Formula; Case; Theory; Remark; Result
amorphous SiO2 surface bearing 4.1 Si-CH3 groups per square nanometer; etch step (*O)2Si(CH3)2 + HF(g) + NH3(g) → (*O)2SiF(CH3) + CH4(g) + NH3(g) (HF replacing CH3, with NH3 as the proton's relay), at the Si atom initially bonded to two O (1.64, 1.65 Å) and two C (1.84, 1.85 Å), 1.84 Å bond cleaved, 1.45 nm² surface cell; HSE06-D3(BJ)//r²SCAN+rVV10 with a ωB97M-V cluster correction; "r2SCAN+rVV10 missed its lab check on barriers; a higher saddle may lie on the way; may include the release of crowding strain; one patch of a glass that a learned potential made; one site of one small amorphous model"; "E(TS) − E(adsorbed reactants) 1.55 eV; transition state energy ETS referenced to the free reactants 0.53 eV; backward activation energy Ea,b (adsorbed products as reference) 2.86 eV"
H-capped silicon (100)-(2×1) surface, one H on each atom of the dimers; reaction MoO2Br2 → MoOBr2(H)* + O* (in which its Mo-O bond parts, with what it took from the surface in brackets), supercell area of 1.18 nm²; optB88-vdW//r²SCAN+rVV10; r2SCAN+rVV10 missed its lab check on barriers; "ETS − EIS, with the adsorbed state as initial state (IS) 0.89 eV; ΔETS (vs. separated reactants) 0.32 eV; greatest barrier out of a local minimum on the reaction path 1.03 eV"